First-principles data

When Co1 Ga1 La1 Zn2 (P4/mmm, No. 123) is calculated with r²SCAN, the ratio of absorption cross-section to particle volume for a small sphere suspended in water at wavelengths of 400 to 700 nm is 13 μm²/μm³ and the ratio of absorption cross-section to particle volume for a small sphere suspended in water at wavelengths of 700 to 1350 nm is 4.1 μm²/μm³.
When C1 N2 O3 Ti6 (C2/m, No. 12) is calculated with r²SCAN, the lightness in the CIE L*a*b* color space is 85, the color coordinate a* is -2, the b* (CIELAB color) is 4 and the chroma (C*ab) is 5.